1. clean TiN(100) surface, reaction RuCp2 → C10H9Ru* + H* (by C-H scission, on the surface's metal atoms; RuCp2 = bis(cyclopentadienyl)ruthenium) at a full inhibitor layer of trimethoxy(propyl)silane (bound by Si(nPr)(OMe)3 → SiC5H13O2* + CH3O*; 1.7 per nm²), less one molecule per cell,, surface cell area 1.78 nm², p = 10 Pa: transition-state theory on optB88-vdW//r2SCAN+rVV10 (remark: not checked against measurements; from a constrained structure, not a true saddle; with estimated vibrations) Arrhenius activation energy for reaction from the adsorbed state (250 °C) 0.59 eV, log10 of the rate constant from the adsorbed state in s⁻¹ at 250 °C 7.0, log10 of the reactive sticking coefficient at 250 °C -0.8
2. bare W(110) slab, reaction Hf(NMe2)4 → C8H23HfN4* + H* (by C-H scission; Hf(NMe2)4 = tetrakis(dimethylamido)hafnium) at a full inhibitor layer of hexafluoroacetylacetone (enol) (bound by Hhfac → C5HO2F6* + ½ H2; 2.0 per nm²), surface cell area 1.48 nm², p = 10 Pa: transition-state theory on optB88-vdW//r2SCAN+rVV10 (remark: not checked against measurements; the inhibitors move aside, over an unknown barrier; with estimated vibrations) Arrhenius activation energy for reaction from the adsorbed state (250 °C) 0.33 eV, log10 of the rate constant from the adsorbed state in s⁻¹ at 250 °C 5.3, log10 of the reactive sticking coefficient at 250 °C -3.4
3. a-SiO2 with a surface OH coverage of 4.1 per nm², reaction [C4H9O3P]H* + MoOCl4 → [C4H9O3P]MoOCl3* + HCl at a full inhibitor layer of butylphosphonic acid (bound by BuPO3H2 + OH* → PC4H10O3* + H2O; 3.4 per nm²), surface cell area 1.45 nm², p = 10 Pa: transition-state theory on r2SCAN+rVV10 (remark: not checked against measurements; an unconfirmed saddle; one patch of a glass that a learned potential made; the slab has a lower form; with estimated vibrations) Arrhenius activation energy for reaction from the adsorbed state (400 °C) 0.90 eV, log10 of the pre-exponential factor for the reaction from the adsorbed state in s⁻¹ at 400 °C 12.6, log10 of the rate constant from the adsorbed state in s⁻¹ at 400 °C 5.8, log10 of the reactive sticking coefficient at 400 °C -6.1
4. a-TiO2 with a surface OH coverage of 4.1 per nm², reaction O-H* + HfCl4 → O-HfCl3* + HCl, surface cell area 1.46 nm², p = 10 Pa: transition-state theory on HSE06-D3(BJ)//r2SCAN+rVV10 (remark: r2SCAN+rVV10 missed its lab check on sticking probabilities; one patch of a glass that a learned potential made; with estimated vibrations) Arrhenius activation energy for reaction from the adsorbed state (250 °C) 0.55 eV, log10 of the rate constant from the adsorbed state in s⁻¹ at 250 °C 7.7, log10 of the reverse rate constant in s⁻¹ at 250 °C 11.0, log10 of the reactive sticking coefficient at 250 °C 0.0
5. a-HfO2 with a surface OH coverage of 6.7 per nm², reaction [C6H5N]H* + HfCp2Me2 → [C6H5N]Hf(C5H5)2Me* + CH4 (HfCp2Me2 = bis(cyclopentadienyl)dimethylhafnium) at a full inhibitor layer of aniline (bound by aniline + OH* → C6H6N* + H2O; 4.2 per nm²), less one molecule per cell,, surface cell area 1.19 nm², p = 10 Pa: transition-state theory on r2SCAN+rVV10 (remark: not checked against measurements; one patch of a glass that a learned potential made; with estimated vibrations) Arrhenius activation energy for reaction from the adsorbed state (250 °C) 1.71 eV, log10 of the pre-exponential factor for the reaction from the adsorbed state in s⁻¹ at 250 °C 10.9, log10 of the rate constant from the adsorbed state in s⁻¹ at 250 °C -5.6, log10 of the reverse rate constant in s⁻¹ at 250 °C 1.0, log10 of the reactive sticking coefficient at 250 °C -16.8
6. amorphous Al2O3 (7.2 OH per nm²) that has undergone O-H* + MoOCl4 → O-MoOCl3* + HCl, reaction MoOCl3* + H2 → MoHOCl2* + HCl, surface cell area 1.11 nm², p = 10 Pa: transition-state theory on optB88-vdW//r2SCAN+rVV10 (remark: not checked against measurements; one patch of a glass that a learned potential made; the slab has a lower form) Arrhenius activation energy for reaction from the adsorbed state (250 °C) 1.07 eV, log10 of the rate constant from the adsorbed state in s⁻¹ at 250 °C 0.8, log10 of the reverse rate constant in s⁻¹ at 250 °C 10.2, E_a for desorption of the gaseous product (Arrhenius, 250 °C) 0.35 eV, lg(k_des/s⁻¹) for gaseous product desorption, T = 250 °C 12.1, log10 of the reactive sticking coefficient at 250 °C -12.5
7. amorphous Si3N4 with surface densities of 4.3 NH2 and 4.3 NH per nm², reaction N-H* + Ru(EtCp)2 → N-Ru(EtCp)* + EtCpH (Ru(EtCp)2 = bis(ethylcyclopentadienyl)ruthenium) at a full inhibitor layer of HCOOH (bound by HCOOH + NH2* → CHO2* + NH3; 4.3 per nm²), less one molecule per cell,, surface cell area 1.16 nm², p = 10 Pa: transition-state theory on ωB97M-V//r2SCAN+rVV10 (remark: not checked against measurements; an unconfirmed saddle; crowded by its periodic images; its edge-sharing tetrahedra may be unusually reactive; one patch of a glass that a learned potential made; the slab has a lower form; with estimated vibrations) Arrhenius activation energy for reaction from the adsorbed state (250 °C) 3.19 eV, log10 of the rate constant from the adsorbed state in s⁻¹ at 250 °C -17.8
8. bare Ru(0001) slab, reaction Ru(EtCp)2 → C14H17Ru* + H* (by C-H scission; Ru(EtCp)2 = bis(ethylcyclopentadienyl)ruthenium) at a full inhibitor layer of CF3COOH (bound by CF3COOH → C2O2F3* + ½ H2; 6.3 per nm²), surface cell area 1.57 nm², p = 10 Pa: transition-state theory on r2SCAN+rVV10 (remark: not checked against measurements; from a constrained structure, not a true saddle; the inhibitors move aside, over an unknown barrier; with estimated vibrations) Arrhenius activation energy for reaction from the adsorbed state (250 °C) 3.93 eV, log10 of the pre-exponential factor for the reaction from the adsorbed state in s⁻¹ at 250 °C 12.8, log10 of the rate constant from the adsorbed state in s⁻¹ at 250 °C -25.0, log10 of the reactive sticking coefficient at 250 °C -36.2
9. bare Cu(111) slab, reaction hexyne → C6H9* + H* (by C-H scission; hexyne = 3-hexyne), surface cell area 0.88 nm², p = 10 Pa: transition-state theory on rev-vdW-DF2//r2SCAN+rVV10 (remark: this method missed its lab check on sticking probabilities) Arrhenius activation energy for reaction from the adsorbed state (250 °C) 1.06 eV, log10 of the rate constant from the adsorbed state in s⁻¹ at 250 °C 3.4, log10 of the reverse rate constant in s⁻¹ at 250 °C 7.8, log10 of the reactive sticking coefficient at 250 °C -2.0
10. bare Mo(110) slab, reaction MoO2(acac)2 → C10H13MoO6* + H* (by C-H scission; MoO2(acac)2 = bis(acetylacetonato)dioxomolybdenum) at a full inhibitor layer of (dimethylamino)trimethylsilane (bound by SiMe3(NMe2) → SiC5H14N* + ½ H2; 2.0 per nm²), less one molecule per cell,, surface cell area 1.54 nm², p = 10 Pa: transition-state theory on rev-vdW-DF2//r2SCAN+rVV10 (remark: not checked against measurements; its electronic state is in doubt; with estimated vibrations) Arrhenius activation energy for reaction from the adsorbed state (250 °C) 0.18 eV, log10 of the rate constant from the adsorbed state in s⁻¹ at 250 °C 11.4, log10 of the reverse rate constant in s⁻¹ at 250 °C 7.2, log10 of the reactive sticking coefficient at 250 °C 0.0
11. clean Ge(100)-p(2×2) with buckled dimers, reaction GeCl4 → GeCl3* + Cl*, surface cell area 1.28 nm², p = 10 Pa: transition-state theory on rev-vdW-DF2//r2SCAN+rVV10 (remark: this method missed its lab check on sticking probabilities; a lower path may exist) Arrhenius activation energy for reaction from the adsorbed state (250 °C) 0.20 eV, log10 of the rate constant from the adsorbed state in s⁻¹ at 250 °C 10.2, log10 of the reverse rate constant in s⁻¹ at 250 °C -8.0, log10 of the reactive sticking coefficient at 250 °C -2.5
12. Co(0001), with a full layer of H in fcc hollows, reaction H2 → H* + H*, 0.84 nm² cell, gas at 10 Pa: transition-state theory on rev-vdW-DF2//r2SCAN+rVV10 (remark: r2SCAN+rVV10 missed its lab check on barriers) Arrhenius activation energy for reaction from the adsorbed state (250 °C) 1.34 eV, log10 of the rate constant from the adsorbed state in s⁻¹ at 250 °C -3.9, log10 of the reverse rate constant in s⁻¹ at 250 °C 12.6, log10 of the reactive sticking coefficient at 250 °C -15.7
13. hydroxylated m-ZrO2(-111) slab carrying 4.5 bridging OH per nm², reaction [C6H6N]* + Ru(tmm)(CO)3 → [C6H6N]Ru(tmm)(CO)2* + CO (Ru(tmm)(CO)3 = tricarbonyl(trimethylenemethane)ruthenium) at a full inhibitor layer of aniline (bound by aniline + OH* → C6H6N* + H2O; 2.3 per nm²), surface cell area 1.33 nm², p = 10 Pa: transition-state theory on r2SCAN+rVV10 (remark: not checked against measurements; an unconfirmed saddle; with estimated vibrations) Arrhenius activation energy for reaction from the adsorbed state (250 °C) 2.08 eV, log10 of the pre-exponential factor for the reaction from the adsorbed state in s⁻¹ at 250 °C 13.1, log10 of the rate constant from the adsorbed state in s⁻¹ at 250 °C -7.0, log10 of the reverse rate constant in s⁻¹ at 250 °C 9.4, log10 of the reactive sticking coefficient at 250 °C -16.2
14. Cl-passivated Si(100)-2×1 with each dimer atom bonded to one Cl, reaction Cl* + BuSH → SBu* + HCl (BuSH = butanethiol), surface cell area 1.18 nm², p = 10 Pa: transition-state theory on HSE06-D3(BJ)//r2SCAN+rVV10 (remark: r2SCAN+rVV10 missed its lab check on sticking probabilities; the saddle covers only part of the step) Arrhenius activation energy for reaction from the adsorbed state (250 °C) 0.67 eV, log10 of the rate constant from the adsorbed state in s⁻¹ at 250 °C 4.4, log10 of the reverse rate constant in s⁻¹ at 250 °C 9.6, log10 of the reactive sticking coefficient at 250 °C -9.4
15. OH-terminated a-MoO3 (4.1 OH/nm²) as a model for molybdenum native oxide, reaction [C2H3O2]* + HfCl4 → Cl* + [C2H3O2]HfCl3* at a full inhibitor layer of acetic acid (bound by AcOH + OH* → C2H3O2* + H2O; 4.1 per nm²), surface cell area 1.46 nm², p = 10 Pa: transition-state theory on HSE06-D3(BJ)//r2SCAN+rVV10 (remark: not checked against measurements; a lower path may exist; a structure isn't fully relaxed; from a constrained structure, not a true saddle; one patch of a glass that a learned potential made; other bonds change too; the reference layer relaxed to a lower form; with estimated vibrations) Arrhenius activation energy for reaction from the adsorbed state (250 °C) 0.68 eV, log10 of the rate constant from the adsorbed state in s⁻¹ at 250 °C 6.5, log10(r_fwd / s⁻¹) per site at 250 °C, reverse reaction neglected 2.9
16. bare Pt(111) slab, reaction MoO2Cl2 → MoO2Cl* + Cl* at a full inhibitor layer of 3-hexyne (bound by hexyne → C6H9* + ½ H2; 3.0 per nm²), less one molecule per cell,, surface cell area 1.67 nm², p = 10 Pa: transition-state theory on optB88-vdW//r2SCAN+rVV10 (remark: not checked against measurements; from a constrained structure, not a true saddle; with estimated vibrations) Arrhenius activation energy for reaction from the adsorbed state (400 °C) 0.24 eV, log10 of the rate constant from the adsorbed state in s⁻¹ at 400 °C 11.4, log10 of the reverse rate constant in s⁻¹ at 400 °C 11.4, log10(r_fwd / s⁻¹) per site at 400 °C, reverse reaction neglected 4.2